First-principles data

Calculations on the band of the free O-H stretch of hydrogen-bonded OH2 bonded to Y (one mode per cell) at the reacting site before the step Y-O-H* + HfCl4 → Y-O-HfCl3* + HCl (earlier: YCp3 binds at O-H and loses Cp as CpH, then H2O replaces the grafted group's Cp with OH, releasing CpH (twice)) on α-cristobalite SiO$_2$(101) with a single-silanol density of 4.9 nm⁻² (supercell cross-section 1.6 nm²) with rev-vdW-DF2 (remark: not checked against measurements; one OH had gained or lost an atom beforehand, which the equation doesn't show) yield an IR intensity per cell with the field normal to the surface of 45 km/mol.
With DFT (PBEsol), we obtain for the band of the Si-N stretch of NH2 bonded to Si (one mode per cell) at the reacting site after the step NH3(g) → NH2* + H* (at the two atoms of one dimer (bare Si and bare Si)) on clean Si(001)-2×1 (2.4 nm² cell) (remark: not checked against measurements; the product may have lower forms) an IR intensity per cell with the field normal to the surface of 12 km/mol.
With rev-vdW-DF2, we obtain for the band of the umbrella of CH3 bonded to N (one mode per cell) at the reacting site after the step N-Hf(NH2)(NEtMe)2* + NH3 → N-Hf(NH2)2(NEtMe)* + HNEtMe (earlier: Hf(NEtMe)4 binds at N-H and loses NEtMe as HNEtMe, then NH3 replaces the grafted group's NEtMe with NH2, releasing HNEtMe) on β-Si$_3$N$_4$(0001) covered with NH$_2$ (6.0 nm⁻²) and NH (6.0 nm⁻²) (supercell cross-section 1.5 nm²) (remark: not checked against measurements; the product may have lower forms) an IR intensity per cell with the field normal to the surface of 0.1 km/mol.
Calculations on the band of the Ga-O stretch of OH bonded to Ga (the higher in wavenumber of 2 such; one mode per cell) at the reacting site before the step O-H* + TiCl4 → O-TiCl3* + HCl on a-InGaZnO$_4$ (6.9 OH/nm²) (supercell cross-section 1.2 nm²) with rev-vdW-DF2 (remark: not checked against measurements; one small patch, and a learned potential made the glass) yield an IR intensity per cell with the field normal to the surface of 24 km/mol.